DFT-r2SCAN gives Al on Mg's site next to Li on Mg's site in MgO [Fm-3m] (charge 0, atom: Al with 6 O at 1.93 to 2.02 Å, part of the defect) a ground-state partial charge on aluminum from Bader analysis of 2.50 e.

DFT-r2SCAN predicts that an O atom (bonded to 4 Ga; 3.88 Å from the defect) at interstitial H (charge -1; as a hydroxyl; nearest metals Ga at 2.4 Å, Ga at 2.6 Å, Ga at 2.8 Å, Ga at 2.8 Å and Ga at 2.9 Å) in Ga₂O₃ (amorphous) (remark: such values missed their lab check; a learned potential made the glass; metals trap two of the electrons) has a ¹⁷O quadrupole coupling constant (C_Q) of 3.02 MHz and a quadrupolar asymmetry of 0.50.

harmonic transition-state theory on optB88-vdW//rev-vdW-DF2 gives the reaction ZrCl* + H* → Zr* + HCl* on Al-terminated D023-ZrAl3(110) (remark: the same calculation in rev-vdW-DF2 missed its lab check on barriers; no saddle was found on the path) a log10 of the reverse rate constant in s⁻¹ at 300 °C, per site at unit coverages of 13.0.

r²SCAN molecular dynamics predicts that one impact of a neutral 50 eV Kr atom on bare Si(100), with buckled dimers (p(2×2)) (incident along the normal, aimed at a point 0.1 Å from the highest Si atom, on a line that passes 0.10 Å from Si at the top and 1.82 Å from Si 1.4 Å below the top, slab at 0 K, depths below the host's highest atom, negative above it) (remark: one trajectory, not a mean) has a slab kinetic energy at 36.1 fs of 31.09 eV, a slab kinetic energy at 49.1 fs of 23.76 eV, a slab kinetic energy at 118.4 fs of 15.69 eV, a slab kinetic energy at 241.8 fs of 11.66 eV, a slab kinetic energy at 367.8 fs of 11.33 eV and a slab kinetic energy at 535.8 fs of 8.40 eV.

r²SCAN+rVV10 predicts that layered hexagonal (held flat) Al₀.₇₅Sc₀.₂₅N with compensating vacancies on 2.08% of the cation sites and on 2.08% of the N sites (fully relaxed Al₃₅Sc₁₂N₄₇ supercell, one special quasi-random structure) has a unit-cell volume per cation site of 21.24 Å^3 and a c/a of 1.258.

r²SCAN+rVV10 gives Rh(100) slab, initially bare, with F surface coverage of 0.9 atoms per square nanometre (simulation cell with a 1.15 nm² cross-section parallel to the surface) (remark: its electronic state is in doubt) an initial mean Bader charge of surface Rh later bonded to 1 added F of -0.04 e, a post-modification mean Bader charge of surface Rh bound to 1 added F of 0.21 e, a dbb(Rh–Rh), mean over intact back bonds, before modification, surface Rh bonded to 1 added F of 2.650 Å and a mean bond distance from surface Rh carrying 1 added F to its back-bonded Rh neighbours, intact bonds, after modification of 2.685 Å.

one-shot HSE06 on r²SCAN+rVV10 orbitals and geometries predicts that a free-standing (001) slab of monoclinic (P21/c) HfO₂ with 6 cation layers (p(2×1), clean surfaces, 1 Ti on Hf sites per 53 Å², dopants in the top cation layer) (remark: not checked against measurements; includes a lasting rearrangement of the host; the k-mesh can miss a band edge) has an electron affinity of the surface near the dopants of 3.38 eV.

r²SCAN+rVV10 gives the reaction B-O + HBr → B-Br + H-O of one molecule with one B-O bond in borophosphosilicate glass with three B and two P to 14 Si (modelled as Si28B6P4O75) (at one 1.37 Å bond picked for a low transition state, with the attacked B bonded to 3 O, and the leaving O to 1 B and 1 Si at an angle of 118° to the bond, in the product) (remark: the glass is a bond-switching model; the attacked bond doesn't fully break) a r(B_attacked–O_leaving) of 1.59 Å, a d(B–Br) between the attacked atom and the Br from the molecule of 2.09 Å, an internuclear distance r from the transferred H to the Br of the attacking molecule of 2.81 Å and a distance d(O–H) between the leaving and transferred atoms of 0.98 Å.

DFT-r2SCAN gives an In atom (with a share of the trapped electrons; neighbours O at 2.03, 2.16 and 2.19 Å; nearest metal Zn at 2.69 Å; 1.64 Å from the defect) at an O vacancy with one H 3.5 Å away (charge -1; as H on metal; the missing O was bonded to 2 In and 1 Zn; the metals nearest to the vacant site are In at 1.6 Å, Zn at 1.7 Å, Zn at 1.8 Å, In at 3.6 Å and Zn at 4.0 Å) in amorphous In-Ga-Zn oxide (In:Ga:Zn = 2:1:2) (remark: a learned potential made the glass; metals trap two of the electrons, and in HSE06 such forms are almost never as stable as charge +1) a s-electron gain inside the atomic sphere vs. the same atom with no defect of 0.10.

DFT-r2SCAN predicts that a S_O center in cassiterite (SnO₂) (total magnetic moment 1 μB for q = +1 and 0 μB for q = 0) (remark: one charge is never the lowest (negative U); such values missed their lab check) has an effective phonon energy at charge +1, +1/0 configuration coordinate of 21 meV, an energy released on relaxing charge state 0 from the equilibrium geometry of charge state +1 to its own of 0.77 eV, a HR factor, q = 0, starting at the q = +1 geometry of 27, an effective phonon energy at charge 0, +1/0 configuration coordinate of 21 meV and an emission FWHM at 0 K for electron capture in charge state +1 of 0.42 eV.

ωB97X-D3(BJ) gives the reactant complex of the gas-phase protolysis MoO2Br2 + CH3SH → MoO2(CH3S)Br + HBr (singlet) a distance between the H and Br atoms that become bonded in the reaction of 3.12 Å and a MBO of the H–Br bond that forms in the reaction of 0.00.

r²SCAN+rVV10 predicts that the band of the torsion of CH3 bonded to C (one mode per cell) at the reacting site after the step O-HfCl3* + tBuOH → O-HfCl2(OtBu)* + HCl (earlier: HfCl4 binds at O-H and loses Cl as HCl) on Q³ α-cristobalite SiO₂(101) surface (4.9 SiOH nm⁻²) (cell covering 1.6 square nanometres) (remark: not checked against measurements; the product may have lower forms) has an IR intensity per cell with the field normal to the surface of 0.0 km/mol.